First-principles data

[r²SCAN+rVV10] free-standing HfO2 slab (parent phase: tetragonal P42/nmc, orientation: (100), cation layers: 8), indexing cell 3.6 Å × 3.6 Å × 5.2 Å, H2O uptake of 4 per 37 Å² per side (remark: not checked against measurements; it may have no barrier to the lower form; only metastable): in-plane surface stress τ in the direction of the 5.16 Å cell vector (positive in tension) = 0.73 N/m, surface stress f⊥ (perpendicular to the 5.16 Å cell edge, positive for tension) = 3.40 N/m, surface shear stress magnitude along the 5.16 Å cell vector = 0.42 N/m